Compound, Symmetry, System, Theory, Remark, "Binding energy Eb between the vacancy and the I interstitial (zero-point vibrations omitted, positive if binding is favourable) [eV]", "Zero-point-corrected vacancy binding energy E_bind of interstitial I (ZPE from r2SCAN, positive when binding is favorable) [eV]"
NTa, "P6̄m2, hexagonal", "V_Ta–I complex, I with 6 N and 8 Ta neighbors", RPBE on rescaled r²SCAN geometries, "not checked against measurements; the small cell strains the interstitial, raising its energy", 9.78, 9.81